{"formula": "GeNb2O6", "sg": "Cc", "xc": "DFT (r2SCAN)", "nearest neighbours (Nb–O) [Å]": 1.81, "nearest neighbours (Ge–O) [Å]": 1.90}
{"formula": "Tl2HfBr6", "sg": "R-3", "xc": "r2SCAN+rVV10", "nearest neighbours (Hf–Br) [Å]": 2.60, "nearest neighbours (Tl–Br) [Å]": 3.35}